DFT results

When Ga1 Ni2 O7 Sr2 Y1 (Ima2) is calculated with r2SCAN+U, the formation energy is -2.49 eV atom⁻¹.

When the Mg-In-Ga compound Mg5In2Ga2 (Cmce) is calculated with r2SCAN meta-GGA, the formation energy is -0.10 eV atom⁻¹.

We ran r2SCAN+rVV10 on the copper scandium iodide CuSc6I10 (P-1) and found that its formation energy is -1.18 eV atom⁻¹.

When scheelite-type HoCrO4 is calculated with r2SCAN+U, the formation energy is -2.81 eV atom⁻¹.

When Sr3Mg2 (P4/mmm) is calculated with r2SCAN meta-GGA, the formation energy is -0.03 eV atom⁻¹.

We ran r2SCAN meta-GGA on the manganese iron sulfide Mn3FeS4 (P-43m) and found that its formation energy is -0.89 eV atom⁻¹.

When Sr2Mg2As3 (C2/m) is calculated with r2SCAN+rVV10, the formation energy is -1.17 eV atom⁻¹.

We ran r2SCAN+rVV10 on the potassium erbium tin iodide KErSnI6 (P312) and found that its formation energy is -1.25 eV atom⁻¹.

We ran r2SCAN meta-GGA on the magnesium platinum antimonide Mg4Pt5Sb4 (R3m) and found that its formation energy is -0.69 eV atom⁻¹.

We ran r2SCAN meta-GGA on the Na-Li-Mg-Sn compound NaLiMgSn (F-43m) and found that its formation energy is -0.33 eV atom⁻¹.

We ran r2SCAN meta-GGA on the calcium lanthanum platinum germanide CaLa2Pt4Ge3 (P-4m2) and found that its formation energy is -0.99 eV atom⁻¹.

When the Ta-Pd-Cu compound TaPd4Cu5 (P-1) is calculated with r2SCAN meta-GGA, the formation energy is -0.17 eV atom⁻¹.

We ran r2SCAN meta-GGA on the Pa-Pt-In compound PaPt6In (P4/mmm) and found that its formation energy is -0.81 eV atom⁻¹.

We ran r2SCAN meta-GGA on Fe5As (C2/m) and found that its formation energy is 0.00 eV atom⁻¹.

We ran r2SCAN+U on Ni1 O2 Te1 (R-3m) and found that its formation energy is -0.87 eV atom⁻¹.

When the magnesium scandium tantalum nitride Mg3Sc2TaN6 (C2/m) is calculated with r2SCAN meta-GGA, the formation energy is -1.44 eV atom⁻¹.

We ran r2SCAN meta-GGA on the Y-Ir-Ga compound YIr4Ga6 (P-6m2) and found that its formation energy is -0.61 eV atom⁻¹.

We ran r2SCAN meta-GGA on ordered ScAs0.5P0.5 (R-3m) and found that its formation energy is -1.64 eV atom⁻¹.

We ran r2SCAN+U on Sr2VMoO6 (Fmm2) and found that its formation energy is -2.79 eV atom⁻¹.

We ran r2SCAN meta-GGA on Zr4Ni2N (Fd-3m) and found that its formation energy is -0.84 eV atom⁻¹.

When the Mn-Cu-Au compound MnCuAu4 (C2/m) is calculated with r2SCAN meta-GGA, the formation energy is -0.15 eV atom⁻¹.

We ran r2SCAN meta-GGA on AgZn7Ga4 (P-3m1) and found that its formation energy is 0.06 eV atom⁻¹.

When the vanadium bromide V3Br8 (R-3m) is calculated with r2SCAN+U+rVV10, the formation energy is -1.08 eV atom⁻¹.

When YTeS (Immm) is calculated with r2SCAN+rVV10, the formation energy is -1.78 eV atom⁻¹.

We ran r2SCAN meta-GGA on the Mg-Mo-Rh compound Mg5MoRh6 (Immm) and found that its formation energy is -0.48 eV atom⁻¹.

We ran r2SCAN meta-GGA on the Ba-Zn-In-Ga compound Ba2Zn3InGa4 (P-4m2) and found that its formation energy is -0.41 eV atom⁻¹.

When CuMnO3 (P-1) is calculated with r2SCAN+U, the formation energy is -1.43 eV atom⁻¹.

When the Ca-Au-In compound Ca2Au6In (P-3m1) is calculated with r2SCAN meta-GGA, the formation energy is -0.58 eV atom⁻¹.

When C26H26S2 (P-1) is calculated with r2SCAN+rVV10, the formation energy is -0.06 eV atom⁻¹.

When the Ti-Nb-Co compound Ti4NbCo3 (Pmmm) is calculated with r2SCAN meta-GGA, the formation energy is -0.22 eV atom⁻¹.

When ordered Cs1.5Rb0.5AgAs (Pm) is calculated with r2SCAN+rVV10, the formation energy is -0.48 eV atom⁻¹.

We ran r2SCAN meta-GGA on BaY2In3 (P4/mmm) and found that its formation energy is -0.58 eV atom⁻¹.